DFT results

a collision-limit estimate on r2SCAN-D4//PBE0-D3(BJ) predicts that the gas-phase reaction TiBr(NMe2)3 → TiBr(NMe2)2 + NMe2 (remark: not checked against measurements) has a log10 of an upper bound on the high-pressure rate constant in s⁻¹ (200 °C) of -15.6, a log10 of an upper bound on the high-pressure rate constant in s⁻¹ (300 °C) of -9.3 and a log10 of an upper bound on the high-pressure rate constant in s⁻¹ (400 °C) of -4.9.

a collision-limit estimate on ωB97M(2)//PBE0-D3(BJ) predicts that the gas-phase reaction Zn(NEtMe)2 → Zn(NEtMe) + NEtMe (remark: not checked against measurements) has a log10 of an upper bound on the high-pressure rate constant in s⁻¹ (200 °C) of -13.5, a log10 of an upper bound on the high-pressure rate constant in s⁻¹ (300 °C) of -7.6 and a log10 of an upper bound on the high-pressure rate constant in s⁻¹ (400 °C) of -3.4.

a collision-limit estimate on CCSD(T)//PBE0-D3(BJ) predicts that the gas-phase reaction TeH(CF3) → TeH + CF3 (remark: not checked against measurements; spin-orbit coupling is treated only roughly) has a log10 of an upper bound on the high-pressure rate constant in s⁻¹ (200 °C) of -6.2, a log10 of an upper bound on the high-pressure rate constant in s⁻¹ (300 °C) of -2.1 and a log10 of an upper bound on the high-pressure rate constant in s⁻¹ (400 °C) of 0.7.

a collision-limit estimate on ωB97M-V//PBE0-D3(BJ) gives the gas-phase reaction Ga(nPr)Cl2 → GaCl2 + nPr (remark: not checked against measurements) a log10 of an upper bound on the high-pressure rate constant in s⁻¹ (200 °C) of -13.8, a log10 of an upper bound on the high-pressure rate constant in s⁻¹ (300 °C) of -7.9 and a log10 of an upper bound on the high-pressure rate constant in s⁻¹ (400 °C) of -3.8.